a free-standing (110) film of 8 cation layers cut from monoclinic (P21/c) HfO2, 2×1 cell, bare by r2SCAN+rVV10 (remark: not checked against measurements) → mean d(M–O_2c) at the surface 1.98 Å, average Bader charge of surface O_2c -1.25 e, mean d(M–O_3c) at the surface 2.10 Å, average Bader charge of surface O_3c -1.31 e
freestanding (101)-oriented ZrO2 thin film 8 cation layers thick, cut from the ferroelectric orthorhombic Pca2_1 phase, polar c axis, 1×2 supercell, 1 OH⁻ adsorbed on the positive surface and as many H⁺ on the negative surface per 74 Å² cell by r2SCAN+rVV10 (remark: not checked against measurements) → mean d(M–O_2c) at the P⁻ surface 1.99 Å, mean QTAIM charge of O coordinated by 2 cations at the negative-polarization surface -1.24 e, mean d(M–O_3c) at the P⁻ surface 2.15 Å, mean QTAIM charge of O coordinated by 3 cations at the negative-polarization surface -1.32 e, ⟨d(M–OH)⟩ for μ_2-OH on the P− face 2.25 Å, mean q_Bader of OH bound to 2 cations (P− surface) -0.72 e
M-phase (P21/c) Hf0.5Zr0.5O2 (111) film with 5 layers of metal ions and vacuum on both sides, Hf and Zr ordered on alternate planes, 1 peroxide-forming O added to each side of the 49 Å² slab cell by r2SCAN+rVV10 (remark: not checked against measurements) → mean d(M–O_2c) on the higher-E_vac face 1.99 Å, mean net atomic charge from Bader analysis for oxygen bonded to 2 cations at the surface with the higher vacuum energy level -1.23 e, mean d(M–O_3c) on the higher-E_vac face 2.13 Å, mean net atomic charge from Bader analysis for oxygen bonded to 3 cations at the surface with the higher vacuum energy level -1.32 e, mean d(M–O_4c) on the higher-E_vac face 2.20 Å, mean net atomic charge from Bader analysis for oxygen bonded to 4 cations at the surface with the higher vacuum energy level -1.35 e
unsupported 5-cation-layer slab model of the brookite TiO2 (010) surface, Miller indices referred to a 9.2 × 5.4 × 5.1 Å cell, clean surface by r2SCAN+rVV10 (remark: not checked against measurements) → mean d(M–O_2c) at the surface 1.83 Å, average Bader charge of surface O_2c -1.08 e, mean d(M–O_3c) at the surface 1.94 Å, average Bader charge of surface O_3c -1.17 e
freestanding (110)-oriented rutile GeO2 (P42/mnm) film 4 cation layers thick, 2×1 surface unit cell, area 36 Å², H2O adsorbed on both sides, 4 on each by r2SCAN+rVV10 (remark: not checked against measurements) → mean d(M–O_2c) at the surface 1.83 Å, average Bader charge of surface O_2c -1.28 e, mean d(M–O_3c) at the surface 1.89 Å, average Bader charge of surface O_3c -1.30 e, average M–OH bond length for surface OH coordinated to 1 cation 1.91 Å, average q_Bader of surface OH bound to 1 cation -0.66 e